First-principles data

When a shorted capacitor of tetragonal (P4mm) KNbO3 (001) between TiN(001) electrodes (17 cation planes thick, ending in KO, rock-salt TiN strained to fit the film, started as one domain, polarity named as it started, planes counted from the interface that the polarization points away from) is calculated with r2SCAN+rVV10 (remark: not checked against measurements; the electrode is strained by up to 6.0%; the film split into two opposed domains, so its polarization and field are only means), the mean cation Bader charge in cation plane 13 is 0.83 e, the mean cation Bader charge in cation plane 14 is 2.81 e, the mean cation Bader charge in cation plane 15 is 0.83 e, the mean cation Bader charge in cation plane 16 is 2.77 e and the mean cation Bader charge in cation plane 17 is 0.80 e.